* trigonal Ag2 Ba1 S2 [P3̄m1]: HSE06 hybrid DFT theoretical band gap 2.00 eV
* cubic perovskite AgMgF₃: r2SCAN meta-GGA volume 12.0 Å³ per atom
* SiC: 4H-SiC with 2 N added and 3 C removed, in charge state +2, structure 4160fc: r2SCAN meta-GGA energy from the start -0.37 eV
* hexagonal ordered Ga₀.₇₅Al₀.₂₅As [P6₃mc]: the study of doping limits (r2SCAN+rVV10, against HSE06's band edges) p-type doping limit above the valence-band top -0.95 eV, n-type doping limit below the conduction-band bottom -0.08 eV